DFT results

Compound	Space group	Functional	Remark	Result
ZrTi3Nb3	P21/m	r2SCAN meta-GGA	-	EFG Vzz (Zr) -3.62 ×10²¹ V/m²; (Vxx − Vyy)/Vzz at the Zr site 0.11; Zr quadrupolar coupling magnitude 15.4 MHz; highest nuclear quadrupole resonance frequency of zirconium 4.61 MHz
orthorhombic Bi2InBa2	Cmc21	r2SCAN+rVV10	-	average volume per atom 41.6 Å³ per atom
LaAuGa4	P21/m	r2SCAN meta-GGA	-	nearest-neighbour bond length d(Au–Ga) 2.53 Å; NN Ga–Ga separation 2.72 Å; nearest-neighbour bond length d(La–Ga) 2.92 Å
tetragonal Al4PdNi3	P4/mmm	r2SCAN meta-GGA	-	ρλ along the worst axis 8.74 ×10⁻¹⁶ Ω m²
alfredopetrovite (Al2(SeO3)3·6H2O)	-	r2SCAN+rVV10	-	energy above the convex hull 2 meV atom⁻¹; atomisation energy per atom 4.08 eV per atom; mass per unit volume 2.60 g/cm³
hexagonal CrVB4	P6/mmm	r2SCAN meta-GGA	-	average partial charge on vanadium by Bader partitioning 1.35 e; average partial charge on chromium by Bader partitioning 1.11 e; average partial charge on boron by Bader partitioning -0.61 e
PtInSi	P4/nmm	r2SCAN meta-GGA	-	plasma energy 6.39 eV; RMS Fermi velocity 9.97 ×10⁵ m/s; electrical resistivity times electron MFP 12.9 ×10⁻¹⁶ Ω m²; lowest plasma frequency ωp 5.11 eV; ħω_p (max) 6.95 eV; resistivity scaling figure of merit ρλ for the best axis 10.9 ×10⁻¹⁶ Ω m²
orthorhombic neodymium oxycarbonate	Cmcm	HSE06 hybrid DFT	4f levels left out	calculated energy gap 5.54 eV